According to SCAN+rVV10, Ba2TlNbO6 (#225) has an E_form of -2.71 eV atom⁻¹.